Calculated properties

AsNa2O4Y (space group P2/m, #10)
functional: DFT-HSE06
electron band mass: 0.46 m_0

F6InTl (space group R-3, #148), lattice fixed to that of TlGaF6
functional: RS-DDH
calculated energy gap: 6.5 eV

PtTa2 (space group I4/mmm, #139)
functional: DFT-PBEsol
lowest optical phonon frequency at Γ (imaginary shown as negative): 101.3 cm⁻¹

acetonitrile (space group P2_1/c, #14), under 1.5 GPa
functional: DD-r2SCANH
calculated lowest direct band-gap energy E_dir: 10.45 eV